First-principles data

Sc₂InAl₂N₅ in R3̄m, No. 166, neutral Al vacancy defect (Vac_Al), 40-atom cell, chemical potentials of the pure elements by DFT (PBE) (remark: doubtful: it includes the strain energy of another functional's geometry) => defect formation energy 7.35 eV
H₂ZnO₂ in P3̄m1, No. 164, 2D sheet, 4-layer-thick film by r²SCAN+D3(BJ)-ATM => ionization energy 3.96 eV